monoclinic Rb2Cd2Po2S (space group No. 12) by r²SCAN + spin-orbit coupling => r²SCAN bandgap including SOC 0.91 eV